According to DFT (r2SCAN), wurtzite GaN in P63mc (+1.5% biaxial strain in the (0001) plane) has a strain-induced change in total energy of 7.207 meV per atom and an average in-plane stress (tensile positive) of 6.581 GPa.

According to DFT (PBEsol), Cu5FeSe6 in P3m1 (+3% (0001) biaxial strain, out-of-plane dimension fixed) (remark: doubtful) has a strain-induced change in total energy of 12.66 meV per atom.

At the MACE-MPA-0 (machine-learned potential) level, Pt5InP in P4/mmm (+0.75% biaxial strain in the (001) plane) shows a strain-induced change in total energy of 1.584 meV per atom and an average in-plane stress (tensile positive) of 2.061 GPa.

At the DFT (PBE) level, anatase (TiO2) (+3% shear, axes [110] and [001]) shows a strain-induced change in total energy of 1.174 meV per atom and a shearing stress (τ) of 1.154 GPa.

At the PET-MAD-S 1.6 (machine-learned potential) level, Pb2ZrGeO6 in Amm2 (-2.4% (100) biaxial strain) shows a strain-induced change in total energy of 7.319 meV per atom and an average in-plane stress (tensile positive) of -3.715 GPa.

According to DFT (r2SCAN), MgZn4O5 in R-3m (-1% (0001) biaxial strain) has a strain-induced change in total energy of 2.262 meV per atom and an average in-plane stress (tensile positive) of -3.767 GPa.

According to DFT (PBE), LiAg3Cl2Br2 in P4mm (ε_[100] = +2%, uniaxial) has a strain-induced change in total energy of 0.666 meV per atom and a uniaxial stress (+ tensile, − compressive) of 0.490 GPa.

According to EAM (force field), FePdNiPt in P4/mmm (+1.2% (001) biaxial strain) has a strain-induced change in total energy of 1.568 meV per atom and an average in-plane stress (tensile positive) of 1.482 GPa.

According to Tersoff (force field), GeSi3 in P-4m2 (+1.5% (100) biaxial strain) has a strain-induced change in total energy of 5.485 meV per atom and an average in-plane stress (tensile positive) of 2.775 GPa.

According to Tersoff (force field), GeSi2 in Cm (uniaxial [010] strain of +2%, laterally clamped) has a strain-induced change in total energy of 4.367 meV per atom and a uniaxial stress (+ tensile, − compressive) of 3.337 GPa.

According to MACE-MPA-0 (machine-learned potential), Sn3SiO8 in R-3 (+0.5% biaxial strain in the (0001) plane) has a strain-induced change in total energy of 0.836 meV per atom and an average in-plane stress (tensile positive) of 2.562 GPa.

According to DFT (PBEsol), Ba3ZrTi2O9 in Pmm2 (ε_[001] = +2%, uniaxial) has a strain-induced change in total energy of 2.143 meV per atom and a uniaxial stress (+ tensile, − compressive) of 2.631 GPa.

At the PET-OMat-S (machine-learned potential) level, CuNi3Sn2Bi in Cm (ε_[001] = +2%, uniaxial) shows a strain-induced change in total energy of 1.191 meV per atom and a uniaxial stress (+ tensile, − compressive) of 1.012 GPa.

According to optB88-vdW, Sr2TiSnO6 in I4/m (-1.2% (001) biaxial strain) has a strain-induced change in total energy of 3.224 meV per atom and an average in-plane stress (tensile positive) of -3.374 GPa.

At the PET-OMat-S (machine-learned potential) level, GeSi2O6 in C2 (+2% (001) biaxial strain) shows a strain-induced change in total energy of 2.897 meV per atom and an average in-plane stress (tensile positive) of 1.611 GPa.

At the Stillinger-Weber (force field) level, Zn4S2SeTe in P3m1 (ε_[0001] = +4.5%, uniaxial) shows a strain-induced change in total energy of 12.70 meV per atom and a uniaxial stress (+ tensile, − compressive) of 3.829 GPa.

According to DFT (PBEsol), Ba5Bi3 in P63/mcm (ε_[1-100] = +1%, uniaxial) has a strain-induced change in total energy of 0.724 meV per atom and a uniaxial stress (+ tensile, − compressive) of 0.480 GPa.

According to PET-OMat-S+D3(BJ) (machine-learned potential), β-tridymite SiO2 (+2.4% (0001) biaxial strain, out-of-plane dimension fixed) has a strain-induced change in total energy of 20.54 meV per atom and an average in-plane stress (tensile positive) of 7.626 GPa.

According to SevenNet-l3i5+D3(BJ) (machine-learned potential), HfSSe in P21/m (uniaxial [001] strain of +1.6%, laterally clamped) has a strain-induced change in total energy of 2.012 meV per atom and a uniaxial stress (+ tensile, − compressive) of 1.739 GPa.

According to rigid-ion Morse (force field), Ni4ZnO5 in Immm (-0.75% (001) biaxial strain) has a strain-induced change in total energy of 1.269 meV per atom and an average in-plane stress (tensile positive) of -2.989 GPa.

At the CHGNet 0.3.0 (machine-learned potential) level, Si2CGe in P3m1 (+0.75% uniaxial strain along [1-100]) shows a strain-induced change in total energy of 0.151 meV per atom and a uniaxial stress (+ tensile, − compressive) of 0.571 GPa.

According to Stillinger-Weber (force field), Zn2Hg2S3Se in Pmm2 (-1.6% uniaxial strain along [100]) has a strain-induced change in total energy of 1.457 meV per atom and a uniaxial stress (+ tensile, − compressive) of -1.232 GPa.

At the DFT (PBEsol) level, HfZr2TiO8 in C222 (-1% (001) biaxial strain) shows a strain-induced change in total energy of 1.604 meV per atom and an average in-plane stress (tensile positive) of -1.841 GPa.

At the SevenNet-0 (machine-learned potential) level, CrTaO4 in I41md (+2% (001) biaxial strain) shows a strain-induced change in total energy of 8.499 meV per atom and an average in-plane stress (tensile positive) of 5.873 GPa.

At the SevenNet-l3i5 (machine-learned potential) level, ZnMnTe2 in Pmmm (+1.5% (010) biaxial strain) shows a strain-induced change in total energy of 2.831 meV per atom and an average in-plane stress (tensile positive) of 1.258 GPa.

According to GFN1-xTB (tight binding), Ge5Si3 in P3m1 (ε_[11-20] = +1%, uniaxial) has a strain-induced change in total energy of 0.750 meV per atom and a uniaxial stress (+ tensile, − compressive) of 1.004 GPa.

At the DFT (PBE) level, Cd2Hg2SeTe3 in R3m (+1.5% (0001) biaxial strain, out-of-plane dimension fixed) shows a strain-induced change in total energy of 3.999 meV per atom and an average in-plane stress (tensile positive) of 1.178 GPa.

According to PET-OMat-S (machine-learned potential), SiGe5N8 in Pm (+1.6% (001) biaxial strain, out-of-plane dimension fixed) has a strain-induced change in total energy of 8.263 meV per atom and an average in-plane stress (tensile positive) of 6.486 GPa.

According to PET-MAD-S 1.6 (machine-learned potential), AuNiPdSn in P3m1 (+2.4% (11-20) biaxial strain, out-of-plane dimension fixed) has a strain-induced change in total energy of 15.37 meV per atom and an average in-plane stress (tensile positive) of 5.263 GPa.

According to PBE+D3(BJ), In2GaAlN4 in I-4 (+3% shear, axes [100] and [001]) has a strain-induced change in total energy of 4.287 meV per atom and a shearing stress (τ) of 3.446 GPa.

At the DFT-LDA level, 6H-ZnS in P63mc (-1.5% uniaxial strain along [0001]) shows a strain-induced change in total energy of 1.814 meV per atom and a uniaxial stress (+ tensile, − compressive) of -2.016 GPa.

According to DFT (PBE), Ge2SiN4 in Imma (-3% biaxial strain in the (001) plane) (remark: doubtful) has a strain-induced change in total energy of 25.01 meV per atom.